First-principles data

With DFT-r2SCAN, we obtain for Y₃Pd in Pnma an Y RMS displacement per axis at 298 K of 0.106 angstrom and a Pd RMS displacement per axis at 298 K of 0.118 angstrom. Calculations on NaNbSeS in P6₃mc with DFT-r2SCAN yield a Na RMS displacement per axis at 298 K of 0.112 angstrom, a Nb RMS displacement per axis at 298 K of 0.066 angstrom, a Se RMS displacement per axis at 298 K of 0.074 angstrom and a S RMS displacement per axis at 298 K of 0.076 angstrom. Calculations on BaCa₂In₆O₁₂ in P-6 with DFT-r2SCAN yield a Ba RMS displacement per axis at 298 K of 0.092 angstrom, a Ca RMS displacement per axis at 298 K of 0.079 angstrom, an In RMS displacement per axis at 298 K of 0.064 angstrom and an O RMS displacement per axis at 298 K of 0.080 angstrom. With DFT-r2SCAN, we obtain for CaPtGa₂ in Cmcm a Ca RMS displacement per axis at 298 K of 0.100 angstrom, a Pt RMS displacement per axis at 298 K of 0.085 angstrom and a Ga RMS displacement per axis at 298 K of 0.098 angstrom.